Computed values

Compound  Space group  Case  Functional  Remark  Result
CoTiRuO6  P-31c  -  DFT-HSE06  -  largest absolute integrated magnetization in any Co atomic sphere 3.19 μ_B; largest absolute integrated magnetization in any Ru atomic sphere 1.72 μ_B
LaCr2P2  I4/mmm, No. 139  -  r2SCAN + spin-orbit coupling  -  chromium orbital moment m_orb for S ∥ c -0.015 μ_B; orbital magnetic moment of chromium with spins along the a axis -0.014 μ_B
C5H4Br13Cu5N  P-1, No. 2  -  r2SCAN+rVV10 shifted to the HSE06 gap  -  α at 589 nm (direct transitions only) 12 per μm
KYBeF6  P21/m, No. 11  at 300 kelvin  DFT-r2SCAN  -  phonon frequency below which 50% of the heat is carried for a grain size of 100 nm 77 cm⁻¹
alpha-Ge3N4  -  S_N, 6c position, (x, y, z) = (0.0, 0.68, 0.04), μ_i fixed by equilibrium with the crystal's decomposition products  r2SCAN with HSE06 band edges  -  formation energy E_f of the defect with charge +1 for a Fermi level at the top of the valence band -0.04 eV
arsenopyrite-type RhP2  -  H_i  DFT-HSE06  further charges may be stable  E(1+/1−) - E_VBM 0.48 eV; E_CBM - E(1+/1−) 0.34 eV
La4N2Se3  C2/c, No. 15  N_Se, Wyckoff position 4e (0, 0.4, 0.25), at the chemical potential limit most favorable to the defect  r2SCAN+rVV10 with HSE06 band edges  -  formation energy E_f of the defect with charge 0 for a Fermi level at the top of the valence band 2.21 eV; formation energy E_f of the defect with charge -1 for a Fermi level at the top of the valence band 2.91 eV
Ca12Au6Al  Im-3, No. 204  -  DFT-r2SCAN  -  size of the Au NMR quadrupolar coupling C_Q 259 MHz; highest-frequency Au NQR line 134 MHz